Relaxed structures from a DFT study of these cases:
- a 2-atom Mg cluster on monolayer 1T-HfS2
- a single Mg adatom on monolayer 1T-HfS2
- a 3-atom Mg cluster on monolayer 1T-HfS2
- a 4-atom Mg cluster on monolayer 1T-HfS2
- a 5-atom Mg cluster on monolayer 1T-HfS2
- a 6-atom Mg cluster on monolayer 1T-HfS2

They can include metastable forms and reference structures, such as a clean host or a free molecule. Learned potentials proposed many of the starting structures, and made any amorphous part.

A slab (Hf16Mg5S32, net moment 1.7 μB), relaxed in r2SCAN+rVV10:
53
Lattice="14.534 0 0 7.267 12.5868 0 0 0 21.4" pbc="T T F"
S 10.913 2.064 1.92
S 9.061 5.255 1.898
S 12.767 5.257 1.903
S 3.637 2.045 1.997
S 7.246 2.059 2.001
S 14.567 2.07 1.988
S 5.429 5.222 1.975
S 16.375 5.227 1.98
S 7.28 8.43 1.999
S 14.539 8.428 2.01
S 18.172 8.403 2.047
S 10.913 8.463 1.968
S 16.327 11.542 2.039
S 20.016 11.545 2.032
S 9.105 11.572 2.035
S 12.715 11.565 2.042
Hf 10.901 6.316 3.21
Hf 9.077 3.128 3.276
Hf 12.725 3.128 3.287
Hf 7.202 6.309 3.323
Hf 14.593 6.308 3.345
Hf 1.867 3.097 3.429
Hf 5.39 3.101 3.426
Hf 9.075 9.511 3.443
Hf 18.168 12.544 3.396
Hf 3.629 6.286 3.457
Hf 16.352 9.442 3.488
Hf 19.984 9.445 3.482
Hf 12.718 9.504 3.452
Hf 7.298 12.577 3.494
Hf 10.897 12.583 3.549
Hf 14.498 12.572 3.502
S 7.277 4.179 4.838
S 9.119 1.122 4.93
S 12.672 1.113 4.934
S 3.627 4.175 4.901
S 14.522 4.175 4.859
S 10.897 4.264 4.853
S 5.479 7.304 4.897
S 9.11 7.287 4.885
S 12.678 7.284 4.888
S 16.317 7.308 4.907
S 7.268 10.482 4.939
S 14.518 10.48 4.947
S 18.165 10.513 4.926
S 1.797 1.064 4.958
S 5.452 1.07 4.958
S 10.888 10.44 4.971
Mg 10.891 2.158 6.388
Mg 13.079 5.014 6.579
Mg 8.575 5.134 6.615
Mg 10.895 7.048 6.658
Mg 10.823 4.427 8.211

A slab (Hf16Mg5S32, net moment 1.8 μB), relaxed in r2SCAN+rVV10:
53
Lattice="14.534 0 0 7.267 12.5868 0 0 0 21.4" pbc="T T F"
S 7.272 8.367 1.911
S 9.121 11.58 1.911
S 19.969 11.568 1.922
S 3.626 2.129 2.003
S 10.918 2.131 2.032
S 14.527 2.14 2.002
S 5.431 5.235 1.984
S 9.121 5.246 2.021
S 12.743 5.244 2.036
S 16.31 5.252 1.996
S 10.949 8.352 1.961
S 14.556 8.359 2.006
S 18.138 8.384 1.985
S 12.748 11.53 1.995
S 16.343 11.523 2.014
S 7.28 2.109 2.051
Hf 9.108 9.443 3.221
Hf 14.525 0.015 3.301
Hf 7.245 6.237 3.338
Hf 19.969 9.445 3.277
Hf 3.683 0.032 3.365
Hf 10.86 0.024 3.378
Hf 18.095 6.259 3.416
Hf 12.767 9.401 3.419
Hf 7.269 -0.001 3.474
Hf 5.439 3.142 3.47
Hf 9.087 3.149 3.495
Hf 12.719 3.182 3.498
Hf 16.33 3.204 3.452
Hf 10.96 6.253 3.466
Hf 14.527 6.287 3.533
Hf 16.311 9.408 3.456
S 5.424 7.365 4.842
S 10.872 10.481 4.848
S 1.801 1.028 4.886
S 5.419 1.034 4.91
S 9.103 1.027 4.919
S 12.741 0.982 4.935
S 3.614 4.207 4.909
S 7.248 4.247 4.915
S 16.366 7.34 4.936
S 9.058 7.424 4.931
S 7.31 10.463 4.874
S 14.523 10.47 4.912
S 18.217 10.475 4.902
S 10.894 4.201 4.954
S 14.532 4.175 4.964
S 12.688 7.361 4.954
Mg 19.911 11.507 6.373
Mg 7.027 7.857 6.548
Mg 9.584 9.392 6.624
Mg 8.564 12.252 6.825
Mg 7.181 10.181 8.216

A slab (Hf16Mg5S32), relaxed in r2SCAN+rVV10:
53
Lattice="14.534 0 0 7.267 12.5868 0 0 0 21.4" pbc="T T F"
S 9.058 5.198 1.874
S 12.813 5.226 1.934
S 7.214 8.392 1.875
S 10.984 8.44 1.877
S 9.116 11.63 1.934
S 7.241 2.058 2.014
S 10.921 2.077 1.978
S 14.586 2.128 1.991
S 5.401 5.216 2.012
S 18.121 8.388 2.014
S 19.977 11.566 1.978
S 3.617 2.112 2.057
S 16.355 5.223 2.058
S 14.526 8.382 2.093
S 12.705 11.536 2.093
S 16.328 11.525 2.072
Hf 10.927 6.275 3.147
Hf 9.08 9.472 3.148
Hf 7.264 6.292 3.282
Hf 14.542 0.046 3.416
Hf 5.444 3.099 3.434
Hf 9.107 3.09 3.352
Hf 12.761 3.129 3.417
Hf 18.123 6.312 3.434
Hf 19.947 9.488 3.352
Hf 3.621 0.042 3.506
Hf 10.902 0 3.476
Hf 16.318 3.128 3.529
Hf 14.564 6.261 3.506
Hf 12.733 9.45 3.493
Hf 16.335 9.444 3.529
Hf 14.53 12.572 3.529
S 9.105 7.355 4.732
S 10.891 4.248 4.798
S 7.308 10.455 4.799
S 9.101 1.097 4.919
S 12.736 1.06 4.894
S 7.323 4.24 4.909
S 12.607 7.278 4.924
S 5.517 7.368 4.909
S 10.79 10.426 4.924
S 18.218 10.48 4.919
S 1.789 1.029 4.958
S 5.44 1.071 4.966
S 3.67 4.216 5.016
S 14.503 4.181 4.958
S 16.365 7.322 4.966
S 14.506 10.473 4.986
Mg 5.469 5.253 6.336
Mg 10.858 6.193 6.411
Mg 8.976 9.458 6.413
Mg 8.348 5.168 7.366
Mg 6.836 7.788 7.358

A slab (Hf16Mg5S32), relaxed in r2SCAN+rVV10:
53
Lattice="14.534 0 0 7.267 12.5868 0 0 0 21.4" pbc="T T F"
S 5.455 5.243 1.788
S 3.592 2.023 1.915
S 7.342 2.048 1.937
S 16.289 5.206 1.907
S 18.141 8.463 1.9
S 9.151 5.228 1.96
S 10.906 8.392 2.043
S 14.513 8.425 1.996
S 7.278 8.455 1.965
S 16.375 11.585 2.035
S 10.975 2.076 2.064
S 14.47 2.052 2.073
S 12.709 5.188 2.051
S 9.046 11.549 2.08
S 12.717 11.563 2.079
S 20 11.585 2.073
Hf 5.47 3.118 3.147
Hf 7.268 6.296 3.217
Hf 18.141 6.31 3.162
Hf 1.797 3.092 3.354
Hf 9.145 3.122 3.411
Hf 14.509 6.322 3.372
Hf 9.107 9.444 3.448
Hf 16.338 9.496 3.422
Hf 19.937 9.462 3.375
Hf 10.932 6.272 3.463
Hf 12.716 9.456 3.496
Hf 10.867 12.571 3.492
Hf 14.571 12.585 3.491
Hf 14.522 0.023 3.576
Hf 12.699 3.125 3.58
Hf 18.18 12.585 3.56
S 3.681 4.211 4.743
S 7.224 4.216 4.763
S 5.392 7.25 4.783
S 16.403 7.326 4.812
S 5.446 1.182 4.909
S 9.005 7.293 4.903
S 12.74 7.326 4.913
S 18.172 10.435 4.926
S 14.553 10.495 4.933
S 12.719 1.048 5.039
S 1.839 1.102 4.955
S 9.07 1.093 4.951
S 10.863 4.209 4.963
S 14.645 4.25 4.988
S 7.231 10.387 5.017
S 10.883 10.488 4.951
Mg 16.531 5.355 6.31
Mg 7.129 8.235 6.355
Mg 5.365 3.21 6.468
Mg 7.32 5.296 7.166
Mg 4.569 6.333 7.422

A slab (Hf16Mg5S32, net moment 0.2 μB), relaxed in r2SCAN+rVV10:
53
Lattice="14.534 0 0 7.267 12.5868 0 0 0 21.4" pbc="T T F"
S 10.9 2.133 1.709
S 7.168 2.109 1.895
S 14.633 2.11 1.895
S 16.279 11.462 1.881
S 20.056 11.461 1.881
S 9.074 5.359 1.968
S 12.727 5.359 1.968
S 18.167 8.337 2.028
S 9.151 11.477 2.044
S 12.649 11.477 2.044
S 3.634 2.087 2.072
S 5.465 5.245 2.121
S 16.336 5.245 2.122
S 7.322 8.386 2.081
S 14.479 8.386 2.082
S 10.901 8.457 2.097
Hf 9.061 3.172 3.118
Hf 12.739 3.173 3.117
Hf 18.167 12.576 3.068
Hf 0.066 0 3.3
Hf 7.202 0 3.301
Hf 5.474 9.388 3.394
Hf 16.327 9.389 3.395
Hf 1.843 3.126 3.511
Hf 5.426 3.126 3.51
Hf 7.284 6.316 3.541
Hf 14.517 6.317 3.542
Hf 10.9 6.367 3.474
Hf 10.902 12.583 3.549
Hf 3.634 6.269 3.552
Hf 9.117 9.44 3.596
Hf 12.684 9.441 3.597
S 9.155 1.065 4.649
S 12.646 1.065 4.649
S 10.9 4.106 4.768
S 18.167 10.599 4.817
S 1.739 1.023 4.928
S 5.527 1.023 4.928
S 7.409 4.097 4.929
S 14.391 4.097 4.928
S 3.634 4.166 4.991
S 9.104 7.319 5.008
S 12.697 7.319 5.008
S 5.458 7.383 4.962
S 16.342 7.384 4.962
S 10.9 10.51 5.046
S 7.173 10.577 4.975
S 14.628 10.577 4.976
Mg 9.214 2.937 6.433
Mg 12.588 2.94 6.429
Mg 16.427 11.772 6.386
Mg 19.908 11.77 6.384
Mg 10.903 1.018 7.986

A slab (Hf16Mg5S32), relaxed in PBEsol:
53
Lattice="14.3895 0 0 7.1948 12.4617 0 0 0 21.1873" pbc="T T F"
S 8.968 5.147 1.842
S 7.143 8.308 1.843
S 10.876 8.356 1.841
S 10.814 2.053 1.932
S 14.436 2.104 1.94
S 12.684 5.176 1.893
S 9.026 11.511 1.893
S 19.776 11.454 1.932
S 7.164 2.038 1.971
S 3.583 2.093 2.008
S 5.344 5.163 1.973
S 16.195 5.172 2.009
S 14.386 8.298 2.041
S 17.938 8.3 1.971
S 12.581 11.425 2.041
S 16.165 11.41 2.025
Hf 10.818 6.214 3.129
Hf 8.992 9.377 3.129
Hf 9.018 3.056 3.317
Hf 7.189 6.228 3.26
Hf 19.747 9.397 3.317
Hf 10.793 0 3.44
Hf 14.395 0.043 3.381
Hf 5.388 3.069 3.406
Hf 12.631 3.098 3.381
Hf 17.943 6.247 3.406
Hf 3.587 0.042 3.467
Hf 16.152 3.094 3.485
Hf 14.421 6.201 3.468
Hf 12.613 9.359 3.453
Hf 16.174 9.351 3.493
Hf 14.387 12.447 3.493
S 9.011 7.279 4.72
S 10.782 4.199 4.78
S 7.229 10.354 4.781
S 1.77 1.019 4.926
S 12.611 1.05 4.867
S 5.386 1.058 4.94
S 9.012 1.085 4.893
S 14.358 4.139 4.927
S 7.258 4.189 4.882
S 12.495 7.214 4.893
S 5.457 7.306 4.882
S 16.2 7.25 4.94
S 10.697 10.33 4.893
S 18.037 10.377 4.893
S 3.614 4.163 4.987
S 14.365 10.371 4.96
Mg 5.407 5.197 6.288
Mg 10.762 6.141 6.373
Mg 8.902 9.368 6.374
Mg 8.268 5.117 7.307
Mg 6.77 7.714 7.3

A slab (Hf16Mg5S32), relaxed in rev-vdW-DF2:
53
Lattice="14.5171 0 0 7.2586 12.5722 0 0 0 21.3752" pbc="T T F"
S 9.05 5.192 1.864
S 12.794 5.221 1.918
S 7.207 8.384 1.864
S 10.97 8.429 1.867
S 9.104 11.612 1.917
S 3.612 2.107 2.034
S 7.232 2.054 1.995
S 10.908 2.072 1.961
S 14.568 2.125 1.968
S 5.395 5.21 1.992
S 16.333 5.218 2.034
S 18.097 8.38 1.995
S 19.951 11.553 1.961
S 14.51 8.375 2.072
S 12.693 11.521 2.072
S 16.309 11.511 2.057
Hf 10.915 6.268 3.154
Hf 9.071 9.461 3.154
Hf 9.096 3.084 3.347
Hf 7.254 6.284 3.285
Hf 19.921 9.479 3.348
Hf 14.524 0.047 3.411
Hf 5.437 3.096 3.425
Hf 12.746 3.125 3.412
Hf 18.103 6.304 3.425
Hf 3.62 0.041 3.499
Hf 10.888 0 3.476
Hf 16.298 3.124 3.521
Hf 14.547 6.258 3.499
Hf 12.721 9.44 3.493
Hf 16.316 9.434 3.526
Hf 14.514 12.556 3.526
S 10.882 4.233 4.811
S 9.092 7.345 4.757
S 7.292 10.451 4.811
S 9.091 1.096 4.93
S 12.723 1.059 4.904
S 7.312 4.234 4.911
S 12.604 7.272 4.931
S 5.508 7.358 4.912
S 10.786 10.422 4.931
S 18.197 10.468 4.93
S 1.787 1.028 4.964
S 5.433 1.073 4.973
S 3.656 4.206 5.015
S 14.487 4.177 4.964
S 16.348 7.312 4.973
S 14.493 10.463 4.998
Mg 5.45 5.241 6.36
Mg 10.859 6.18 6.437
Mg 8.967 9.46 6.438
Mg 8.342 5.147 7.39
Mg 6.816 7.793 7.384

A slab (Hf16Mg5S32), relaxed in PBEsol:
53
Lattice="14.3895 0 0 7.1948 12.4617 0 0 0 21.1873" pbc="T T F"
S 10.792 2.109 1.695
S 7.097 2.086 1.865
S 14.487 2.086 1.866
S 8.982 5.3 1.921
S 12.603 5.3 1.921
S 16.117 11.353 1.855
S 19.857 11.353 1.855
S 3.597 2.064 2.028
S 7.251 8.303 2.024
S 14.334 8.303 2.024
S 17.987 8.252 1.976
S 10.792 8.38 2.031
S 9.061 11.371 1.998
S 12.523 11.371 1.998
S 5.409 5.189 2.067
S 16.175 5.189 2.067
Hf 8.971 3.139 3.106
Hf 12.613 3.139 3.106
Hf 17.987 12.45 3.069
Hf 0.064 0 3.284
Hf 7.13 0 3.284
Hf 10.792 6.309 3.42
Hf 5.419 9.294 3.357
Hf 16.165 9.294 3.357
Hf 1.825 3.096 3.476
Hf 5.37 3.095 3.476
Hf 3.597 6.205 3.505
Hf 7.211 6.253 3.494
Hf 14.373 6.254 3.494
Hf 9.026 9.348 3.547
Hf 12.558 9.348 3.547
Hf 10.792 12.46 3.516
S 9.063 1.057 4.651
S 12.521 1.057 4.651
S 10.792 4.087 4.743
S 17.987 10.471 4.795
S 1.725 1.013 4.91
S 5.47 1.013 4.91
S 7.325 4.069 4.901
S 14.259 4.07 4.901
S 5.406 7.308 4.927
S 16.178 7.309 4.927
S 7.12 10.456 4.945
S 14.464 10.456 4.944
S 3.597 4.128 4.962
S 9.017 7.248 4.965
S 12.567 7.248 4.965
S 10.792 10.4 5.011
Mg 9.119 2.946 6.405
Mg 12.466 2.947 6.405
Mg 16.251 11.62 6.353
Mg 19.722 11.62 6.352
Mg 10.793 1 7.925

A slab (Hf16Mg5S32), relaxed in rev-vdW-DF2:
53
Lattice="14.5171 0 0 7.2586 12.5722 0 0 0 21.3752" pbc="T T F"
S 10.888 2.128 1.711
S 7.161 2.106 1.884
S 14.614 2.106 1.884
S 16.262 11.453 1.873
S 20.031 11.453 1.873
S 9.063 5.349 1.951
S 12.713 5.349 1.951
S 18.146 8.326 2.005
S 9.142 11.467 2.024
S 12.633 11.467 2.024
S 3.629 2.084 2.052
S 5.456 5.238 2.097
S 16.319 5.238 2.097
S 7.315 8.376 2.055
S 10.888 8.448 2.068
S 14.461 8.376 2.056
Hf 9.049 3.168 3.125
Hf 12.726 3.169 3.125
Hf 18.146 12.56 3.086
Hf 0.066 0 3.303
Hf 7.192 -0.001 3.303
Hf 5.468 9.377 3.385
Hf 16.308 9.377 3.386
Hf 1.842 3.124 3.505
Hf 5.416 3.123 3.505
Hf 3.629 6.261 3.541
Hf 7.274 6.31 3.531
Hf 14.502 6.31 3.531
Hf 10.888 6.362 3.465
Hf 10.888 12.57 3.546
Hf 9.108 9.429 3.587
Hf 12.668 9.429 3.587
S 9.14 1.062 4.68
S 12.635 1.062 4.681
S 10.888 4.111 4.779
S 18.146 10.578 4.829
S 1.74 1.022 4.94
S 5.519 1.022 4.94
S 7.39 4.101 4.933
S 14.386 4.101 4.933
S 3.629 4.163 4.999
S 9.094 7.311 5.011
S 12.682 7.311 5.011
S 5.453 7.376 4.967
S 16.323 7.376 4.967
S 7.176 10.556 4.976
S 14.599 10.556 4.976
S 10.888 10.496 5.051
Mg 16.39 11.725 6.423
Mg 19.903 11.725 6.422
Mg 9.19 2.969 6.468
Mg 12.586 2.97 6.468
Mg 10.889 1.011 7.987

A slab (Hf16Mg6S32, net moment 1.8 μB), relaxed in r2SCAN+rVV10:
54
Lattice="14.534 0 0 7.267 12.5868 0 0 0 21.4" pbc="T T F"
S 3.634 2.094 1.888
S 7.325 2.129 1.893
S 5.476 5.294 1.938
S 12.727 11.489 1.926
S 10.928 2.093 2.021
S 14.502 2.088 2.01
S 12.707 5.24 2.048
S 9.115 5.256 2
S 16.339 5.287 1.961
S 7.257 8.414 2.037
S 18.181 8.428 2.028
S 9.032 11.506 1.982
S 16.417 11.505 1.963
S 19.978 11.51 2.01
S 10.904 8.389 2.058
S 14.555 8.437 2.059
Hf 14.566 12.575 3.232
Hf 5.471 3.144 3.254
Hf 16.343 3.147 3.287
Hf 10.884 12.534 3.28
Hf 9.117 3.151 3.416
Hf 7.3 6.308 3.394
Hf 14.497 6.327 3.409
Hf 18.168 6.312 3.35
Hf 21.743 12.551 3.449
Hf 12.679 3.118 3.483
Hf 10.894 6.294 3.507
Hf 9.069 9.433 3.489
Hf 12.689 9.435 3.486
Hf 16.381 9.471 3.497
Hf 19.977 9.469 3.51
Hf 18.186 12.561 3.477
S 1.837 1.066 4.836
S 5.435 1.071 4.808
S 9.024 1.031 4.878
S 12.713 1.038 4.94
S 3.669 4.148 4.898
S 7.218 4.145 4.879
S 10.877 4.169 4.934
S 14.6 4.189 4.917
S 9.047 7.326 4.939
S 12.73 7.346 4.939
S 16.365 7.304 4.948
S 7.259 10.498 4.947
S 10.896 10.559 4.897
S 14.527 10.599 4.948
S 5.429 7.285 4.957
S 18.154 10.491 4.972
Mg 7.349 0.087 6.527
Mg 3.488 1.724 6.505
Mg 5.603 5.297 6.461
Mg 16.254 5.299 6.459
Mg 6.17 2.423 7.77
Mg 3.59 4.075 8.21

A slab (Hf16Mg6S32), relaxed in r2SCAN+rVV10:
54
Lattice="14.534 0 0 7.267 12.5868 0 0 0 21.4" pbc="T T F"
S 18.144 8.405 1.801
S 5.463 5.18 1.855
S 16.294 5.187 1.926
S 7.346 8.428 1.901
S 14.48 8.384 1.948
S 3.617 2.06 2.008
S 7.303 2.103 2.013
S 9.179 5.211 1.974
S 12.694 11.562 2.032
S 16.355 11.599 1.98
S 20.01 11.632 1.98
S 10.961 2.139 2.066
S 14.497 2.094 2.106
S 12.706 5.205 2.086
S 10.858 8.366 2.073
S 9.05 11.535 2.115
Hf 3.636 6.274 3.18
Hf 7.288 6.275 3.191
Hf 19.98 9.458 3.175
Hf 16.345 9.461 3.258
Hf 1.824 3.111 3.435
Hf 5.452 3.107 3.393
Hf 14.544 6.296 3.372
Hf 12.677 9.464 3.4
Hf 7.264 0.041 3.454
Hf 10.909 0.039 3.463
Hf 9.127 3.133 3.489
Hf 10.904 6.255 3.505
Hf 9.073 9.452 3.527
Hf 10.886 12.584 3.527
Hf 14.519 0.021 3.561
Hf 12.712 3.139 3.6
S 5.424 7.315 4.717
S 3.664 4.269 4.837
S 16.421 7.371 4.818
S 18.171 10.417 4.8
S 9.083 1.041 4.931
S 5.464 1.082 4.921
S 7.247 4.259 4.851
S 8.989 7.282 4.937
S 14.571 10.456 4.872
S 12.688 1.025 5.011
S 1.82 1.076 4.978
S 10.88 4.21 5.009
S 14.638 4.278 5.026
S 12.767 7.362 4.96
S 7.122 10.387 4.965
S 10.908 10.463 4.959
Mg 16.561 5.352 6.435
Mg 7.345 6.154 6.524
Mg 14.364 8.545 6.509
Mg 19.691 9.229 6.463
Mg 16.959 8.206 7.629
Mg 4.736 6.381 7.671

A slab (Hf16Mg6S32), relaxed in r2SCAN+rVV10:
54
Lattice="14.534 0 0 7.267 12.5868 0 0 0 21.4" pbc="T T F"
S 19.983 11.511 1.8
S 10.828 2.147 1.9
S 14.583 2.141 1.853
S 7.3 8.348 1.947
S 9.162 11.517 1.925
S 3.675 2.102 2.008
S 5.441 5.212 2.031
S 12.698 5.345 1.975
S 16.327 5.274 2.013
S 18.112 8.366 1.98
S 16.256 11.513 1.981
S 7.287 2.07 2.115
S 9.127 5.22 2.073
S 10.94 8.402 2.087
S 14.469 8.423 2.068
S 12.739 11.507 2.106
Hf 0.017 0.011 3.177
Hf 12.723 3.174 3.189
Hf 18.154 12.573 3.174
Hf 19.969 9.424 3.258
Hf 3.661 0.025 3.436
Hf 1.851 3.167 3.393
Hf 7.265 6.246 3.4
Hf 9.076 9.447 3.372
Hf 5.459 3.136 3.526
Hf 9.079 3.132 3.527
Hf 10.93 6.316 3.505
Hf 14.525 6.338 3.491
Hf 18.135 6.27 3.453
Hf 16.315 9.428 3.465
Hf 12.727 9.44 3.601
Hf 14.522 12.564 3.56
S 12.754 1.041 4.715
S 1.736 1.038 4.836
S 7.207 10.537 4.817
S 18.229 10.53 4.801
S 11.001 4.143 4.936
S 14.488 4.145 4.852
S 3.597 4.191 4.921
S 16.359 7.344 4.931
S 5.459 7.39 4.871
S 5.425 1.039 4.978
S 9.244 0.975 4.965
S 7.285 4.215 4.959
S 12.715 7.317 5.009
S 9.041 7.375 4.961
S 10.776 10.539 5.027
S 14.569 10.476 5.012
Mg 8.879 11.667 6.436
Mg 12.798 3.269 6.52
Mg 7.218 8.161 6.513
Mg 18.492 12.448 6.464
Mg 6.2 10.576 7.624
Mg 13.907 0.902 7.683

A slab (Hf16Mg6S32), relaxed in r2SCAN+rVV10:
54
Lattice="14.534 0 0 7.267 12.5868 0 0 0 21.4" pbc="T T F"
S 3.634 2.114 1.893
S 14.483 2.128 1.927
S 9.081 11.486 1.9
S 12.748 11.509 1.93
S 7.304 2.099 1.965
S 5.458 5.284 1.999
S 9.08 5.257 2.041
S 16.347 5.306 1.976
S 7.242 8.386 2.024
S 10.893 8.36 1.99
S 14.563 8.396 2.026
S 18.148 8.42 2.019
S 16.377 11.523 2.043
S 19.917 11.517 1.978
S 10.93 2.065 2.069
S 12.713 5.242 2.051
Hf 10.891 12.566 3.248
Hf 21.779 12.569 3.229
Hf 5.456 3.166 3.288
Hf 16.315 3.187 3.29
Hf 14.548 12.574 3.345
Hf 9.132 3.162 3.417
Hf 18.16 6.351 3.447
Hf 9.081 9.398 3.41
Hf 12.715 9.399 3.38
Hf 12.728 3.175 3.498
Hf 7.269 6.335 3.483
Hf 10.905 6.291 3.5
Hf 14.532 6.303 3.485
Hf 16.371 9.42 3.512
Hf 19.952 9.431 3.485
Hf 18.179 12.548 3.509
S 1.847 1.048 4.81
S 3.638 4.172 4.843
S 5.387 1.034 4.901
S 7.231 4.146 4.919
S 10.896 4.178 4.945
S 14.597 4.164 4.899
S 5.442 7.339 4.934
S 16.359 7.331 4.946
S 9.08 7.366 4.932
S 12.72 7.375 4.926
S 7.288 10.541 4.87
S 10.889 10.542 4.87
S 14.487 10.524 4.943
S 9.034 1.05 4.952
S 12.821 0.993 4.955
S 18.174 10.485 4.977
Mg 7.326 2.147 6.454
Mg 3.48 2.344 6.452
Mg 12.688 11.357 6.473
Mg 7.311 12.458 6.521
Mg 9.911 12.32 7.792
Mg 5.393 1.085 8.248

A slab (Hf16Mg6S32, net moment 1.7 μB), relaxed in r2SCAN+rVV10:
54
Lattice="14.534 0 0 7.267 12.5868 0 0 0 21.4" pbc="T T F"
S 7.264 2.052 1.944
S 5.46 5.219 1.896
S 9.134 5.266 1.891
S 3.605 2.08 2.013
S 10.959 2.064 1.966
S 14.512 2.066 2.018
S 12.739 5.216 1.994
S 16.323 5.231 1.985
S 7.309 8.44 1.951
S 10.914 8.414 2.011
S 14.524 8.391 2.031
S 18.173 8.438 1.976
S 9.086 11.575 2.043
S 19.997 11.569 2.024
S 12.71 11.545 2.054
S 16.368 11.573 2.052
Hf 5.454 3.105 3.349
Hf 9.094 3.14 3.25
Hf 3.639 6.291 3.275
Hf 7.279 6.288 3.267
Hf 16.285 3.114 3.426
Hf 10.934 6.299 3.373
Hf 14.491 6.256 3.442
Hf 5.489 9.459 3.391
Hf 9.09 9.502 3.437
Hf 16.315 9.469 3.399
Hf 3.627 0.012 3.509
Hf 10.928 0.032 3.477
Hf 12.727 3.112 3.478
Hf 12.706 9.444 3.491
Hf 14.498 12.581 3.482
Hf 21.79 12.583 3.525
S 3.632 4.214 4.838
S 7.278 4.227 4.823
S 1.805 1.073 4.947
S 5.458 1.108 4.93
S 9.081 1.123 4.938
S 10.833 4.192 4.901
S 14.526 4.193 4.927
S 5.474 7.287 4.864
S 9.075 7.311 4.852
S 12.698 7.309 4.905
S 16.393 7.314 4.899
S 7.25 10.444 4.933
S 10.883 10.48 4.943
S 14.547 10.481 4.928
S 12.693 1.049 4.974
S 18.173 10.453 4.958
Mg 18.06 8.428 6.399
Mg 9.213 3.097 6.511
Mg 3.934 5.344 7.004
Mg 8.664 6.201 7.014
Mg 6.616 4.18 7.479
Mg 5.998 7.289 7.575

A slab (Hf16Mg6S32, net moment 1.7 μB), relaxed in r2SCAN+rVV10:
54
Lattice="14.534 0 0 7.267 12.5868 0 0 0 21.4" pbc="T T F"
S 5.472 5.203 1.92
S 9.1 5.208 1.931
S 7.295 8.408 1.915
S 18.163 8.422 1.931
S 3.624 2.081 2.033
S 7.289 2.086 2.012
S 10.922 2.127 1.99
S 14.526 2.086 2.021
S 12.749 5.214 1.963
S 16.315 5.224 1.978
S 10.931 8.436 1.99
S 9.095 11.574 2.027
S 16.345 11.571 2.009
S 19.995 11.577 1.996
S 14.51 8.38 2.052
S 12.721 11.543 2.072
Hf 3.647 6.285 3.241
Hf 7.284 6.286 3.309
Hf 10.898 6.288 3.273
Hf 5.494 9.454 3.328
Hf 10.901 0.078 3.431
Hf 5.456 3.1 3.397
Hf 9.103 3.124 3.436
Hf 16.302 3.112 3.442
Hf 14.494 6.234 3.432
Hf 9.077 9.476 3.409
Hf 16.322 9.479 3.353
Hf 3.623 0 3.517
Hf 7.264 0.018 3.509
Hf 12.736 3.134 3.475
Hf 12.701 9.472 3.5
Hf 21.792 12.579 3.491
S 9.063 7.321 4.845
S 1.791 1.061 4.947
S 5.447 1.083 4.947
S 9.097 1.066 4.928
S 12.695 1.051 4.932
S 3.638 4.232 4.862
S 7.272 4.224 4.895
S 10.892 4.246 4.923
S 14.533 4.201 4.94
S 5.439 7.304 4.852
S 12.677 7.291 4.936
S 16.419 7.314 4.938
S 7.226 10.428 4.899
S 10.864 10.458 4.946
S 14.575 10.459 4.938
S 18.184 10.498 4.869
Mg 3.564 6.006 6.59
Mg 11.101 6.174 6.593
Mg 17.638 8.927 6.612
Mg 6.317 5.087 7.005
Mg 8.666 7.344 7.486
Mg 5.742 7.961 7.516

A slab (Hf16Mg6S32, net moment 0.2 μB), relaxed in r2SCAN+rVV10:
54
Lattice="14.534 0 0 7.267 12.5868 0 0 0 21.4" pbc="T T F"
S 3.633 2.098 1.585
S 7.441 2.125 1.861
S 14.37 2.119 1.865
S 5.561 5.382 1.862
S 16.249 5.378 1.872
S 9.019 11.384 1.865
S 12.781 11.383 1.872
S 18.181 8.505 2.02
S 16.457 11.492 2.019
S 19.887 11.481 2.036
S 10.9 2.084 2.173
S 9.113 5.263 2.187
S 12.693 5.266 2.184
S 7.255 8.397 2.175
S 10.906 8.36 2.186
S 14.548 8.399 2.17
Hf 5.454 3.149 3.028
Hf 16.343 3.149 3.032
Hf 10.897 12.58 3.029
Hf 18.167 6.314 3.186
Hf 14.553 12.575 3.184
Hf 21.78 12.575 3.193
Hf 9.079 3.143 3.567
Hf 12.717 3.143 3.559
Hf 7.26 6.291 3.57
Hf 14.537 6.296 3.568
Hf 9.079 9.441 3.562
Hf 12.721 9.439 3.568
Hf 16.387 9.46 3.567
Hf 19.949 9.457 3.587
Hf 18.165 12.547 3.586
Hf 10.896 6.291 3.677
S 1.907 1.101 4.569
S 5.361 1.101 4.566
S 3.634 4.091 4.568
S 7.063 4.076 4.908
S 14.732 4.079 4.908
S 10.899 10.719 4.907
S 8.944 0.998 4.983
S 12.852 1.003 4.987
S 5.335 7.246 4.986
S 16.459 7.259 4.984
S 7.294 10.63 4.988
S 14.515 10.626 4.983
S 10.899 4.139 5.061
S 9.035 7.369 5.063
S 12.758 7.366 5.059
S 18.162 10.486 5.068
Mg 6.975 0.157 6.439
Mg 3.616 5.958 6.44
Mg 0.275 0.163 6.453
Mg 3.631 0.284 6.527
Mg 2.067 3.01 6.537
Mg 5.205 2.995 6.536
